formula  symmetry  case  functional  remark  result
NOCl  #62  -  GW (G₀W₀@r2SCAN)  -  theoretical E_g 3.07 eV
Pb2CdSn2S5  #166  +0.5% biaxial strain in the (0001) plane  DFT-HSE06  -  theoretical min. direct gap 0.654 eV; E(ε) − E(0) 0.298 meV per atom; average in-plane normal stress (+ tensile, − compressive) 0.461 GPa
TaTiSi  #189  -  DFT-PBEsol  -  DOS near E_F (about ±0.2 eV) 0.843 states/eV per atom
Ni5InAs  #123  -  DFT-r2SCAN  -  theoretical E_g 0.00 eV
As2S2Se  #160  +0.5% biaxial strain in the (0001) plane  SevenNet-0+D3(BJ) (machine-learned potential)  -  average volume per atom 21.2 Å^3/atom
Co3Pt4Cu5  #156  -  DFT-r2SCAN  -  average volume per atom 12.9 Å^3/atom
HfMnCoPt  #47  +1% biaxial strain in the (001) plane, other dimensions held  optB86b-vdW  -  total magnetic moment per atom 0.95 μ_B/atom
KMnCl3  Pm-3m  at 4 GPa  DFT-r2SCAN  doubtful  effective mass of electrons 4.88 m_e